Within BEEF-vdW, V_Mn^{0} (next to 2 Fe and 10 Mn) in cubic Mn7Fe in Fm-3m (32-atom cell, Fe-rich growth conditions) (remark: doubtful: it includes the strain energy of another functional's geometry) is found to have an E_f of 2.25 eV.